the reaction Al(hfac)* → Al* + hfac* on Rh(111), hfac: hexafluoroacetylacetonate by optB88-vdW//rev-vdW-DF2 (remark: the same calculation in rev-vdW-DF2 missed its lab check) => activation barrier from the adsorbed reactant 1.51 eV
the reaction CHNC* → CH* + CN* on Ru(10-11) by r²SCAN+rVV10//rev-vdW-DF2 (remark: the same calculation in rev-vdW-DF2 missed its lab check) => activation barrier from the adsorbed reactant 0.32 eV